Computed values

ErV2Al20 (Fd-3m) was studied in r2SCAN, where its ω_max equals 442 cm⁻¹, its mean phonon frequency equals 241 cm⁻¹, its Θ_D from the first moment of the phonon DOS equals 463 K, its largest phonon band gap equals 14 cm⁻¹, its vibrational energy at 0 K equals 44.8 meV/atom and its specific heat at constant volume at 298 K equals 0.627 J/(g K).
Within r²SCAN+U, F6 Fe1 Nb1 (P-1, triclinic) is found to have an ω_max of 668 cm⁻¹, a highest longitudinal-optic mode frequency at the Brillouin zone centre of 668 cm⁻¹, a mean phonon frequency of 261 cm⁻¹, a Θ_D from the first moment of the phonon DOS of 501 K, a largest phonon band gap of 61 cm⁻¹ and a vibrational energy at 0 K of 48.6 meV/atom.